Calculated properties

When Ni at the Σ3 symmetric tilt boundary with (112) boundary plane and [1-10] tilt axis in fcc Cu (solute replacing Cu at 3.2 Å from the GB plane, coverage of 1 atom per 0.63 nm²) is calculated with r²SCAN (remark: this method missed its lab check), the energy of the segregated solute minus that of the solute on a substitutional site in bulk Cu is 0.00 eV.